Simulation summary

According to BEEF-vdW on rescaled rev-vdW-DF2 geometries, the Si-terminated Mo$_3$Si(110) surface with one Si atom at 3.2 Å depth replaced by Cl (remark: the same calculation in rev-vdW-DF2 missed its lab check on pure metals) has a substitution energy (Cl taken from gaseous HCl minus ½ H2, Si returned to solid Si) of 5.47 eV.
According to DFT-r2SCAN, a Zn atom (bonded to 4 O; 3.49 Å from the defect) at an O vacancy holding two H (charge +2; as one H on metal and a hydroxyl; the missing O was bonded to 1 In and 3 Zn; nearest metals Zn at 1.9 Å, Zn at 2.2 Å, In at 2.3 Å, Zn at 2.8 Å and Zn at 3.1 Å) in amorphous In-Zn-O with In:Zn = 1:5 (remark: such values missed their lab check; a learned potential made the glass) has a quadrupole coupling C_Q of ⁶⁷Zn of 13.6 MHz and a field-gradient asymmetry η of 0.53.